First-principles data

baddeleyite-type hafnia, Nb_Hf-Sr_Hf pair, charge -2, spin 1/2, about C1 symmetry, nucleus: Nb with 7 O at 1.93 to 2.32 Å, part of the defect and with the most spin | DD-PBE0 on HSE06 geometries (remark: transition-metal guests' couplings missed their lab check; the orbital term is left out, and may be large) | anisotropic hyperfine constant b of ⁹³Nb (A∥ = a + 2b) -101 MHz